Crystal & Space group & Case & Theory & Remark & Result \\
\hline
SnGe14Si & R3m, rhombohedral & neutral missing germanium atom (site 9 of 14), relative to the pure elements, supercell of 48 atoms & rev-vdW-DF2 & doubtful: it includes the strain energy of another functional's geometry & ΔEf 1.5 eV \\
BaCuGa3 & I4mm, tetragonal & neutral hydrogen interstitial, 25 atoms/cell & DFT-LDA & - & density of states within about 0.4 eV of the Fermi energy 0.412 states/eV per atom \\
Zr3CoSi2 & Pnma & (001) surface, 10.3 Å film & HSEsol & - & calculated E_gap 0.0 eV \\
Co3PtNi3 (0001) & P6_3/m, hexagonal & 10.2 Å thick & r²SCAN+rVV10 & - & work function φ 5.1 eV \\
SrRhAs & P6_3/mmc, hexagonal & neutral arsenic interstitial, 24 atoms/cell & HSE12 & - & density of states within about 0.4 eV of the Fermi energy 0.414 states/eV per atom \\
Rb2NaTlF6 & Fm-3m, cubic & tin incorporated on the thallium sublattice, 1 of 4 replaced & HSE & doubtful: it includes the strain energy of another functional's geometry & energy of substitution -1.6 eV \\
dicopper trioxide & Cmmm, orthorhombic & cadmium incorporated on the copper sublattice (site 2 of 3), 1 of 12 replaced & PBEsol+DMFT & - & maximum long-time d-shell magnetic moment in the paramagnetic phase 0.307 μB; max. d-shell μ_inst 0.999 μB \\
TiAu2 & I4/mmm, tetragonal & magnesium incorporated on the gold sublattice, Mg doping level: 25% & WC & doubtful: the cells may differ in a second way, such as a distortion that only some of them made, so their differences needn't come from the stated change & density of states within about 0.4 eV of the Fermi energy 0.790 states/eV per atom; spin polarisation near the Fermi level 24.91 %; net spin magnetic moment per cell 1.595 μB; largest on-site spin moment 0.754 μB \\